DFT results

compound & space group & case & method & remark & result \\
\hline
hydrogen-occupied oxygen vacancy (one H) in a-In-Ga-Zn-O, metal atomic ratio In:Ga:Zn = 1:2:1 & - & total charge 0, r(Ga–H) = 1.56 Å, r(H···O) = 2.73 Å to the nearest O & r2SCAN & a learned potential made the glass & Q$_B$(H) -0.41 e \\
iridium (Ir) & Fm$\bar{3}$m & interstitial H atom at a coherent twin interface on the (111) plane & r2SCAN & - & QTAIM charge of H at the energetically most favorable site in the fault -0.04 e; d$_{NN}$(H), lowest-energy fault site 1.947 Å; Bader charge of H far from the fault -0.02 e; shortest bond length of H in the bulk-like region away from the fault 1.952 Å; relaxation volume at a bulk-like site far from the fault plane 2.6 Å3 \\
hydrogen-occupied oxygen vacancy (one H) in a-In-Ga-Zn-O, metal atomic ratio In:Ga:Zn = 1:3:6 & - & q = 0, H bound to Ga (1.58 Å), Zn (2.01 Å) and Zn (2.13 Å), with its nearest O at 2.38 Å & r2SCAN & a learned potential made the glass & Q$_B$(H) -0.46 e \\
H_O in low-density a-InGaZnO$_4$ (5.24 g/cm³) & - & H attached to Zn (1.68 Å) and a second Zn (1.68 Å), 2.87 Å from the closest O, charge state q = 0 & r2SCAN & a learned potential made the glass & Q$_B$(H) -0.40 e \\